CaSr3BaO5 (Cm)
functional: HSE06 hybrid DFT
remark: doubtful: it includes the strain energy of another functional's geometry
excess enthalpy over a mechanical mixture of C2/m BaSr4O5 and C2/m BaCa4O5: 11.02 meV atom⁻¹